Calculated properties

(0 0 1)-oriented cubic Mn4GeS8 surface in F-43m, d_slab = 13.9 Å | LDA | density of electronic states g(E) within roughly 0.2 eV on either side of the Fermi level: 0.527 states/eV per atom | spin polarisation near the Fermi level: 26.34 % | largest local magnetic moment (spin contribution): 3.982 Bohr magnetons
(1 1 0)-oriented tetragonal Ag5Zr3 surface in P4/mmm, d_slab = 11.8 Å | HISS | density of electronic states g(E) within roughly 0.2 eV on either side of the Fermi level: 0.464 states/eV per atom
(1 1 0)-oriented tetragonal Zn3La2Ba surface in P4/mmm, d_slab = 8.0 Å | PBEsol | density of electronic states g(E) within roughly 0.2 eV on either side of the Fermi level: 0.985 states/eV per atom
(10-10)-oriented hexagonal AlAgZr surface in P-62m, d_slab = 11.7 Å | PBEsol | density of electronic states g(E) within roughly 0.2 eV on either side of the Fermi level: 0.813 states/eV per atom
AuSn2Sb in R-3m, (10-10) surface, 7.3 Å film | PBEsol (remark: doubtful) | density of electronic states g(E) within roughly 0.2 eV on either side of the Fermi level: 0.332 states/eV per atom
rhombohedral Ru4Zr3Sc in R-3m | r2SCAN | density of electronic states g(E) within roughly 0.2 eV on either side of the Fermi level: 0.279 states/eV per atom
(1 1 0)-oriented tetragonal AlAu3Mn2 surface in P4mm, d_slab = 9.5 Å | r2SCAN | density of electronic states g(E) within roughly 0.2 eV on either side of the Fermi level: 0.350 states/eV per atom | spin polarisation near the Fermi level: -12.86 % | largest local magnetic moment (spin contribution): 4.363 Bohr magnetons
(0 0 1)-oriented orthorhombic CuY2Te surface in Cmcm, d_slab = 8.7 Å | r2SCAN | density of electronic states g(E) within roughly 0.2 eV on either side of the Fermi level: 0.735 states/eV per atom
(11-20)-oriented trigonal Cu2CaBaSi2 surface in P-3m1, d_slab = 8.2 Å | r2SCAN | density of electronic states g(E) within roughly 0.2 eV on either side of the Fermi level: 0.887 states/eV per atom
NiFe in P4/nmm, (100) surface, 3.7 Å film | vdW-DF-cx | density of electronic states g(E) within roughly 0.2 eV on either side of the Fermi level: 1.282 states/eV per atom | spin polarisation near the Fermi level: -71.82 % | largest local magnetic moment (spin contribution): 2.895 Bohr magnetons
(0 1 0)-oriented monoclinic ordered Sn0.4Si0.2Ge0.4 surface in C2/m, d_slab = 3.8 Å | r2SCAN+rVV10 (remark: doubtful) | density of electronic states g(E) within roughly 0.2 eV on either side of the Fermi level: 0.507 states/eV per atom
(0 1 0)-oriented monoclinic AlInPSb surface in P2_1/m, d_slab = 9.9 Å | r2SCAN | density of electronic states g(E) within roughly 0.2 eV on either side of the Fermi level: 0.297 states/eV per atom
(1 0 1)-oriented tetragonal Al4NiLa2Ge2 surface in I4/mmm, d_slab = 12.4 Å | PBEsol | density of electronic states g(E) within roughly 0.2 eV on either side of the Fermi level: 0.431 states/eV per atom
MgScNi in P-62m, (10-10) surface, 18.2 Å film | PBEsol | density of electronic states g(E) within roughly 0.2 eV on either side of the Fermi level: 0.821 states/eV per atom
SrCuNiP2 in I-4m2, (100) surface, 8.0 Å film | r2SCAN | density of electronic states g(E) within roughly 0.2 eV on either side of the Fermi level: 0.501 states/eV per atom
InSrP, thin film exposing the (100) face, thickness t ≈ 7 Å (ordered-cell indices), Ca substitution at the outermost Sr sites | HSE06 (remark: doubtful) | density of electronic states g(E) within roughly 0.2 eV on either side of the Fermi level: 0.266 states/eV per atom
tetragonal Co2CsS2 in I4/mmm | PBEsol | density of electronic states g(E) within roughly 0.2 eV on either side of the Fermi level: 0.782 states/eV per atom | spin polarisation near the Fermi level: 41.27 % | largest local magnetic moment (spin contribution): 0.701 Bohr magnetons
(0 1 0)-oriented orthorhombic Mo3W2V3 surface in Immm, d_slab = 6.5 Å | PBEsol | density of electronic states g(E) within roughly 0.2 eV on either side of the Fermi level: 1.154 states/eV per atom
Nb2RuAl3, (10-10) film, about 13 Å thick (on the ordered crystal's own axes), with Ti for the outermost Al | PBEsol | density of electronic states g(E) within roughly 0.2 eV on either side of the Fermi level: 0.710 states/eV per atom
(0 0 1)-oriented orthorhombic Ni4Pd5 surface in Immm, d_slab = 10.8 Å | PBEsol | density of electronic states g(E) within roughly 0.2 eV on either side of the Fermi level: 1.661 states/eV per atom | spin polarisation near the Fermi level: -73.33 % | largest local magnetic moment (spin contribution): 0.903 Bohr magnetons
(10-10)-oriented rhombohedral Sn2HfMg surface in R-3m, d_slab = 8.6 Å | HSE06 | density of electronic states g(E) within roughly 0.2 eV on either side of the Fermi level: 0.317 states/eV per atom
(1 0 0)-oriented tetragonal Ti6C2N surface in P4_2/mnm, d_slab = 7.4 Å | HSE06 | density of electronic states g(E) within roughly 0.2 eV on either side of the Fermi level: 0.466 states/eV per atom
(11-20)-oriented trigonal BiCuAuIn surface in P3m1, d_slab = 4.3 Å | MS-PBEl (remark: doubtful) | density of electronic states g(E) within roughly 0.2 eV on either side of the Fermi level: 0.575 states/eV per atom
(1 1 0)-oriented tetragonal AuTiZr2 surface in P4/mmm, d_slab = 6.6 Å | BEEF-vdW | density of electronic states g(E) within roughly 0.2 eV on either side of the Fermi level: 1.377 states/eV per atom